First-principles data

Within r2SCAN meta-GGA, Nb segregated at the Σ9 (114)[1-10] symmetric tilt grain boundary in bcc Mo (solute replacing Mo at 3.4 Å from the GB plane, coverage of 1 atom per 0.84 nm²) (remark: this method missed its lab check) is found to have a solute binding energy relative to a substitutional site in bulk Mo, negative if bound of 0.11 eV.